{"compound": "Ga3PAsSb(010) slab", "space_group": "No. 8", "system": "4.1 Å thin film", "method": "PBE+D3(BJ)", "CBM depth below vacuum [eV]": 3.76}
{"compound": "NbAlN2", "space_group": "P-3m1", "system": "(11-20) surface, 5.8 Å film", "method": "DFT (r2SCAN)", "CBM depth below vacuum [eV]": 3.47}
{"compound": "zinc-blende aluminum nitride(110) slab", "system": "6.2 Å thin film", "method": "DFT (PBE)", "CBM depth below vacuum [eV]": 3.30, "lab value": "AlN (wurtzite, P63mc): electron affinity 1.9 eV (298 K)"}
{"compound": "ordered In0.5Ga0.5S", "space_group": "No. 186", "system": "sheet, 1-layer-thick film", "method": "DFT (LDA)", "remark": "doubtful", "CBM depth below vacuum [eV]": 4.94}
{"compound": "ordered Sn0.5Ge0.5Se", "space_group": "No. 26", "system": "sheet, 1-layer-thick film", "method": "HSE06@PBE", "remark": "doubtful", "CBM depth below vacuum [eV]": 3.52}
{"compound": "BiSbS3", "system": "sheet", "method": "DFT (LDA)", "CBM depth below vacuum [eV]": 5.63}
{"compound": "Mg2Pt3O8(0001) slab", "space_group": "No. 166", "system": "9.7 Å thin film", "method": "DFT (PBEsol)", "CBM depth below vacuum [eV]": 5.35}
{"compound": "antimony tribromide", "space_group": "No. 12", "system": "sheet, 2L", "method": "SCAN", "CBM depth below vacuum [eV]": 4.31}
{"compound": "w-BN", "space_group": "P63mc", "system": "(10-10) surface, 6.6 Å film", "method": "RPBE", "CBM depth below vacuum [eV]": 1.14, "lab value": "BN (cubic, F-43m): electron affinity -0.3 eV"}
{"compound": "1T-platinum diselenide", "system": "sheet, 2L", "method": "DFT (LDA)", "CBM depth below vacuum [eV]": 4.90}
{"compound": "ordered W0.5Mo0.5Te2", "space_group": "No. 8", "system": "sheet, 2L", "method": "DFT (LDA)", "remark": "doubtful", "CBM depth below vacuum [eV]": 4.09}
{"compound": "Sc2TaNbO8(001) slab", "space_group": "No. 71", "system": "3.4 Å thin film", "method": "revPBE", "CBM depth below vacuum [eV]": 3.85}
{"compound": "Ge2N2O", "space_group": "Cmc21", "system": "(110) surface, 14.8 Å film", "method": "DFT (LDA)", "CBM depth below vacuum [eV]": 4.61}
{"compound": "HfZr4O10", "space_group": "I4/m", "system": "(100) surface, 8.0 Å film", "method": "PBE0@PBE", "CBM depth below vacuum [eV]": 2.45}
{"compound": "Sc2SeTe2", "space_group": "No. 160", "system": "sheet, 3L", "method": "DFT (LDA)", "remark": "doubtful", "CBM depth below vacuum [eV]": 4.98}
{"compound": "tantala(010) slab", "space_group": "No. 65", "system": "13.1 Å thin film", "method": "DFT (r2SCAN)", "CBM depth below vacuum [eV]": 4.49, "lab value": "Ta2O5 (phase not stated): electron affinity 3.3 eV"}
{"compound": "Cs3BrI2(100) slab", "space_group": "No. 65", "system": "15.7 Å thin film", "method": "PBE0@PBE", "CBM depth below vacuum [eV]": 0.82}
{"compound": "In2SeS", "space_group": "P21/m", "system": "sheet, 2 layers", "method": "PBE+D3(BJ)", "CBM depth below vacuum [eV]": 3.90}
{"compound": "ordered PbS0.5Se0.5(110) slab", "space_group": "No. 123", "system": "9.0 Å thin film", "method": "DFT (PBE)", "CBM depth below vacuum [eV]": 3.46}
{"compound": "ordered GaSe0.75S0.25", "system": "neutral S vacancy (V_S) in a sheet, supercell of 32 atoms", "method": "DFT (PBEsol)", "remark": "doubtful", "CBM depth below vacuum [eV]": 4.61}
{"compound": "barium orthostannate(001) slab", "space_group": "No. 139", "system": "13.4 Å thin film", "method": "DFT (PBEsol)", "CBM depth below vacuum [eV]": 1.43}
{"compound": "ordered CsCl0.5I0.5(11-20) slab", "space_group": "No. 166", "system": "10.0 Å thin film", "method": "SCAN", "CBM depth below vacuum [eV]": 0.91}
{"compound": "monoclinic GaAlO3(001) slab", "space_group": "No. 12", "system": "16.7 Å thin film", "method": "HSE06@PBE", "CBM depth below vacuum [eV]": 4.28}
{"compound": "cubic potassium hexabromoplatinate(111) slab", "space_group": "No. 225", "system": "17.3 Å thin film", "method": "HSE06@PBE", "CBM depth below vacuum [eV]": 4.80}